Within r2SCAN+rVV10, a (001)-oriented polar orthorhombic Hf₀.₅Zr₀.₅O₂ film (space group Pca2_1) between two short-circuited RuAl(110) electrodes (8 cation planes thick, ordered alloy, CsCl-type RuAl strained to fit the film, abrupt single-domain model, polarization counted from cubic fluorite, with 1/2 O removed for each outermost cation at its top interface, polarized away from the top interface) (remark: not checked against measurements) is found to have a zero-field P_z of the mid-film structure (cubic fluorite reference) of 57.8 μC cm⁻², a D-field in the middle of the film of 58.7 μC cm⁻², an out-of-plane strain ε_zz in the middle of the film (vs. bulk at the same in-plane lattice constants) of -0.2 % and a bulk ⟨Δz⟩ (mean out-of-plane polar cation–anion offset) of 0.29 Å.
Within r2SCAN with half a core hole, an O atom (neighbours Ga at 1.82 Å (which has 4 O), In at 2.15 Å (6 O), In at 2.35 Å (6 O), In at 2.52 Å (7 O)) in a-In–Ga–Zn–O with cation ratio In:Ga:Zn = 3:2:1 (melt-quench model no. 4, without defects, 1 eV smearing, energy calibration from the experimental ZnO peak position) (remark: not checked against measurements; a learned potential made the glass) is found to have an O K-edge absorption cross section at the 1st of 3 peaks of 1.22 Mb, an O K-edge absorption cross section at the 2nd of 3 peaks of 0.84 Mb and an O K-edge XANES intensity at the top of peak 3 of 3 (as a cross section) of 0.71 Mb.
Within HSE06 hybrid DFT, bismuth at the indium position in ZB indium(III) phosphide (M_tot = 0 μ_B at q = +2, M_tot = 1 μ_B at q = +1) (remark: such values missed their lab check) is found to have a full width at half maximum of the emission band at 0 K for electron capture at charge +2 of 0.18 eV.
A neutral S atom on Si's site in clean arsenic-terminated silicon (001) surface, 2×1 (2.36 nm² surface cell) was studied in r2SCAN+rVV10 (remark: this method missed its lab check; may include the trapping of the dopant's carrier), where its E(layer 4, under a dimer row) − E(layer 9) equals 0.01 eV and its energy of the atom in the sixth layer relative to the ninth layer equals -0.02 eV.